At the B3LYP-D4/C-PCM with no outer waters level, aqueous [Ti(C10H14N2O8)(H2O)2]²⁺ (dodecahedral, singlet, ligand bound by 2 amine N and 4 carboxyl O, protonated at carboxyl O ×2; ligand, in any protonation state: ethylenediaminetetraacetate) shows a r(O–H) for the most positive H of 0.980 Å, a ZPVE of 831.3 kJ mol⁻¹ and a coordination number of Ti of 8.

According to optB88-vdW//rev-vdW-DF2, Rh(acac)(cod) adsorbed on Rh(111) precovered with 11.4 Al per nm² (1.57 nm² cell, acac: acetylacetonate, cod: 1,5-cyclooctadiene) (remark: the same calculation in rev-vdW-DF2 missed its lab check on clean surfaces; a bond is so stretched that an adsorbate may be little more than its pieces; the layer has a lower arrangement that the search missed; the search may have missed a lower arrangement of the layer; it binds differently on the clean surface) has a change in adsorption energy relative to the clean surface (positive = weaker binding) of -1.68 eV.

At the r2SCAN+rVV10 level, the reaction O-BMe2* + NH3 → O-BMe(NH2)* + CH4 (co-reactant's ligand exchange; following O-H* + BMe3 → O-BMe2* + CH4; the grafted B is bonded to one O of the surface) on α-cristobalite SiO2(101) with 4.9 single silanols per nm² (1.63 nm² cell) shows a lower limit for the imaginary reaction-coordinate frequency of the activated complex of 765 cm⁻¹.

At the RPBE ΔSCF on r2SCAN+rVV10 geometries level, a surface Al atom (bonded to 6 Al, and to Cl of the adsorbate; 0.3 Å above the adsorbate-free surface's top heavy atom) beside the adsorbed product of the step SiCl4 → SiCl3* + Cl* on clean Al(111) surface (0.91 nm⁻² coverage) (remark: its lab check passed, but had no case like this; the product may have lower forms) shows an Al 2p3/2 core-level binding energy (CLBE, Fermi-level reference, aligned to one measured peak) of 73.04 eV and an Al 2p3/2 relative binding energy (substrate line set to zero) of 0.40 eV.

At the RPBE on r2SCAN geometries level, Si vacancy hopping in TiSi₂ (Cmcm) (self-diffusion, cell axes ordered a < c < b, chemical potentials bounded by the elemental phases or by the onset of spontaneous vacancy formation, other compounds not considered) (remark: the same calculation in r2SCAN missed its lab check; diffusion in real samples may be far faster) shows an activation energy of diffusion with equilibrium vacancies, Ti-rich of 0.79 eV and an activation energy of diffusion with equilibrium vacancies, Si-rich of 1.47 eV.

According to r2SCAN ΔSCF on r2SCAN+rVV10 geometries, an O atom (bonded to H and C, and to La of the surface; donating an H bond to O) of intact adsorbed acetylacetone (enol) on bare hexagonal La2O3(0001) (coverage 0.83 per nm²) (remark: not checked against measurements; at best metastable, as a reacted form is lower; a little less sure, as it converged slowly) has a ΔBE of O 1s with respect to O bonded to H and C in isolated gas-phase acetylacetone of -2.01 eV and a final-state (screening) part of the O 1s shift (relative to O bonded to H and C in gaseous Hacac) of -1.20 eV.

At the rev-vdW-DF2 level, the reaction SiH* → H* + Si* on Si/Ti-terminated Ti5Si3(0001) (remark: not checked against measurements; the program warned about an electronic state) shows a ΔE_rxn (species adsorbed separately) of -0.90 eV.

At the transition-state theory on ωB97M-V//r2SCAN+rVV10 level, the reaction Ge-H* + Zr(NMe2)4 → Ge-Zr(NMe2)3* + HNMe2 (ligand exchange on a hydrogen-ended surface) on Ge(100) (2×1) surface with two H per dimer, one on each dimer atom (1.28 nm² simulation cell) (remark: not checked against measurements) shows a lg(k/s⁻¹), adsorbed state → TS, at 100 °C of 6.1, a lg(k/s⁻¹), adsorbed state → TS, at 200 °C of 7.5, a lg(k/s⁻¹), adsorbed state → TS, at 300 °C of 8.4 and a lg(k/s⁻¹), adsorbed state → TS, at 400 °C of 9.0.

According to r2SCAN on r2SCAN+rVV10 geometries, a surface N atom (bonded to 2 H, and to C of the adsorbate; donating an H bond to O; 1.7 Å above the adsorbate-free surface's top heavy atom) beside reacted CoCp(CO)2 (turned into C7H7CoNO2 (with NH2 from the slab, on Hf)) on aminated monoclinic HfO2(001), with 3.8 bridging NH2 and 3.8 bridging OH per nm² (coverage 0.95 per nm²) (remark: the surface is metastable, as it has a lower form; other products may be lower) has a Bader effective charge of nitrogen in the ground state of -1.36 e.

According to TASK on r2SCAN geometries, Se-site-doped ZnSe (F-43m) with 6.9×10²⁰ Sb atoms per cm³ (3.12% of that sublattice) (ordered doping, neutral -43m-symmetry centers, lattice parameters constrained to undoped r2SCAN values, excluding spin-orbit coupling) (remark: not checked against measurements; another form is close in energy, and other methods may prefer it; its carriers are neither clearly free nor bound; the valence band edge is ill-defined) has a theoretical centroid of the majority-spin Sb p-derived in-gap level, measured from the valence band maximum of 0.14 eV, a theoretical bottom of the Sb p in-gap level in the majority-spin channel, referenced to the valence band maximum of -0.06 eV, a theoretical top of the spin-majority Sb p states within the gap relative to the valence band maximum of 0.31 eV, an occupation of the majority-spin Sb-p level between the VBM and CBM of 100 % and a Sb-projected weight of the majority-spin Sb p level within the bandgap of 34 %.

At the LAK on r2SCAN geometries level, an O atom (bonded to 1 Ga and 2 Zn; to 1 In, 1 Ga and 2 Zn without the defect; 2.68 Å from the defect) at an O vacancy holding one H (charge +1; as H on metal; the missing O was bonded to 1 In and 2 Zn; nearest metals Zn at 1.9 Å, Zn at 1.9 Å, In at 2.8 Å, Ga at 3.2 Å and Ga at 3.4 Å) in amorphous In-Ga-Zn oxide (In:Ga:Zn = 1:1:2) (remark: such values missed their lab check; a learned potential made the glass) shows a ¹⁷O QCC (C_Q) of 3.53 MHz.

According to r2SCAN-D4/SMD//B3LYP-D4, H₃O⁺ attack on SiH(OH)₂-SiH₃ (a molecular model of silicon) in water with hydrolysis of the Si–Si bond (3 extra explicit H2O, [etchant] = 1 M, direct route, no adduct) (remark: this method missed its lab check; probably too high, as the hydronium must stay beside the bond) has a reactant-complex free energy at 25 °C, referenced to the free reactants of 22.2 kJ mol⁻¹, a Gibbs energy at 25 °C of the activated complex (forming Si···O, breaking Si···Si, transfer of 3 H) minus that of the isolated reactants of 135.7 kJ mol⁻¹ and a relative free energy of the product complex (PC) at 25 °C, with the sum of the isolated reactants set to zero of -72.6 kJ mol⁻¹.

At the DD-RSH-CAM level, the point defect Fe_Ga in luzonite Ga₃AlAs₄ (P-43m) (atomically ordered alloy) (remark: less sure for a partly filled d or f shell; this method missed its lab check) shows a (0/-) level relative to the valence band maximum of 0.49 eV and a (0/-) level's depth below the conduction band minimum of 1.40 eV.

At the ωB97X-D3(BJ) level, an intermediate of the gas-phase oxidative addition TaHCp2 + N2H4 → TaH(NH2)2Cp2 (triplet, both the breaking and the forming bonds present) shows an internuclear distance R(N-N) of the bond that undergoes scission of 1.44 Å, a Mayer bond order of the nitrogen–nitrogen bond that breaks during the reaction of 0.96, a bond distance d_Ta–N of the shorter bond created by the reaction of 2.22 Å, a Mayer bond order of the shorter Ta-N bond formed in the reaction of 0.47, a tantalum–nitrogen distance of the longer bond formed during the reaction of 2.30 Å and a Mayer bond order of the longer Ta-N bond formed in the reaction of 0.38.

At the ωB97M-V/C-PCM//B3LYP-D4 level, the Si–H bond of the SiGe model cluster SiH(GeH₃)₂–H oxidized by aqueous H₂O₂ in the presence of F⁻ (multi-step oxidation pathway, 3 extra explicit waters, 1 mol L⁻¹ pre-associated etchant) (remark: this method missed its lab check) shows an overall free-energy barrier ΔG‡ (25 °C, largest climb from the reactants or any earlier minimum) of 124.7 kJ mol⁻¹ and a lg(k/s⁻¹) per bond from Eyring theory at 25 °C and c(preassociated etchant) = 1 mol/L of -9.1.

According to harmonic transition-state theory on r2SCAN+rVV10//rev-vdW-DF2, Ru(acac)2(CO)₂* → Ru(acac)(CO)₂* + acac* (acac = acetylacetonate) on Ru(10-15) with a preadsorbed B layer of 10.6 per nm² (1.69 nm² cell, acac: acetylacetonate) (remark: the same calculation in rev-vdW-DF2 missed its lab check on clean surfaces' barriers; the surface itself rearranges; the barrier may be too high, as the path starts above the reactants' lowest state; the search may have missed a lower arrangement of the layer; DFT didn't follow the whole path; may be too fast, as any rise to the separated fragments isn't counted) has a base-10 logarithm of the forward reaction rate constant in s⁻¹ at 200 °C of 6.2, a base-10 logarithm of the forward reaction rate constant in s⁻¹ at 300 °C of 7.2 and a base-10 logarithm of the forward reaction rate constant in s⁻¹ at 400 °C of 8.0.

At the optB88-vdW//rev-vdW-DF2 level, AlH(CH₃)₂(a) → AlH(CH₃)(a) + CH₃(a) on Al-terminated Al₃Ta(110) with 8.6 adsorbed CH₃ per nm² (periodic surface cell of 1.4 square nanometres) (remark: the same calculation in rev-vdW-DF2 missed its lab check on clean surfaces' barriers; the layer has a lower arrangement that the search missed; the surface itself rearranges; the layer rearranges into a higher form than its reference, and a lower one may exist; any barrier to entering the layer is left out; only an estimate, as no saddle converged; a reactant or product has no intact minimum) shows an apparent activation barrier, referenced to the gas-phase reactant of 0.06 eV.

According to PBE0-D3(BJ)/SMD//B3LYP-D4, the aqueous cleavage of the Ge-O bond of Ge(OH)3-OGe(OH)3 (a cluster model of GeO2) by HF (6 further explicit waters, etchant at 1 mol/L, associative path) (remark: this method missed its lab check) has a reactant-complex free energy at 25 °C, referenced to the free reactants of 5.8 kJ mol⁻¹, a first transition-state free energy referenced to the reactants at infinite separation (germanium–fluorine bond formation, 25 °C) of 18.9 kJ mol⁻¹, a ΔG of the first intermediate (adduct) vs. separated reactants at 25 °C of 7.9 kJ mol⁻¹, a ΔG‡(TS2, H transfer) measured from the separated reactants at 25 °C of 10.6 kJ mol⁻¹, a Gibbs free energy of the second intermediate (adduct) relative to the separated reactants at 25 °C of 11.8 kJ mol⁻¹ and a Gibbs free energy change from the isolated reactants to transition state 3 (germanium–oxygen bond scission) at 25 °C of 17.2 kJ mol⁻¹.

According to rev-vdW-DF2, Al(CH₃)₂Cl(a) → Al(CH₃)Cl(a) + CH₃(a) on Al-terminated RuAl(100) with 6.5 adsorbed CH₃ per nm² (periodic surface cell of 1.07 square nanometres) (remark: the saddle has no imaginary mode on a rigid slab; the layer rearranges into a higher form than its reference, and a lower one may exist) has a d(Al–C) at the transition state for the bond being cleaved of 3.66 Å, a net adsorbate charge at the transition state from Bader analysis of -0.36 e and a ZPE correction to Ea,fwd of 0.00 eV.

According to DFT (PBEsol), Si diffusion along the bcc Mo Σ5[001](210) STGB (remark: the same calculation in r2SCAN missed its lab check) has an Arrhenius activation energy for diffusion along [001], including any point-defect formation term of 2.79 eV.

According to LAK on r2SCAN geometries, an O atom (bonded to 1 In and 2 Ga; 2.80 Å from the defect) at interstitial H (charge +1; as a hydroxyl; nearest metals Ga at 2.3 Å, Ga at 2.5 Å, Ga at 2.6 Å, Ga at 2.7 Å and Ga at 2.9 Å) in indium gallium oxide (amorphous, 1 In per 5 Ga) (remark: such values missed their lab check; a learned potential made the glass) has a ¹⁷O QCC (C_Q) of 4.23 MHz.

At the optB88-vdW//rev-vdW-DF2 level, cleavage of AlCl₃* into AlCl₂* + Cl* on an Al₃Ti(110) slab terminated by Al and pre-covered by 8.6 CH₃ per nm² (periodic surface cell of 1.4 square nanometres) (remark: the same calculation in rev-vdW-DF2 missed its lab check on clean surfaces' barriers; the layer has a lower arrangement that the search missed; the barrier may be far too high, as the path may not begin at the reactant's lowest pose; the surface itself rearranges; counts from the reactant's rearranged layer; the top may be too high, as its layer is in a higher form than the reactant's; the layer is metastable; only an estimate, as no saddle converged) shows an apparent activation barrier, referenced to the gas-phase reactant of 1.52 eV.

At the PBEsol on HSE06 geometries level, the Al_Sn–Al_Sn complex in rutile SnO₂ (charge 0, spin 1, about C1 symmetry, nucleus: Sn with 6 O at 2.05 to 2.21 Å, 2.21 Å from the atom with the most spin) (remark: not a gapped ground state in this method; the isotropic part lacks core polarization) shows an isotropic component of the tin-119 hyperfine tensor of 113 MHz and an anisotropic ¹¹⁹Sn hyperfine coupling constant b (A∥ = a + 2b) of 3.31 MHz.

According to harmonic transition-state theory on rev-vdW-DF2, the elementary step C₂H₅* → CH₃CH* + H* on D0₂₃-type ZrAl₃(110) with Al termination (remark: this method missed its lab check on barriers) has a base-10 logarithm of the forward reaction rate constant in s⁻¹ at 200 °C of 0.8, a base-10 logarithm of the forward reaction rate constant in s⁻¹ at 300 °C of 2.8, a base-10 logarithm of the forward reaction rate constant in s⁻¹ at 400 °C of 4.3 and a lg(k_rev/s⁻¹) at 300 °C, site-normalised, unit coverages of 1.5.